Calculated properties

Compound; Symmetry; Case; Functional; Theoretical minimum direct band gap [eV]
Pt1 S2 Se2 Zr1; Pm; 2D sheet, thickness of 4 layers; PBE0@PBE; 1.591
Hg2 S1 Te1(11-20) surface; R3m; 4.4-Å-thick slab; PBEsol; 1.306
In1 N2 Sc1(110) surface; P4/mmm; 4.6-Å-thick slab; r2SCAN; 0.875
CdZnO2; P3m1; (11-20) surface, 10.1 Å film; PBE; 0.702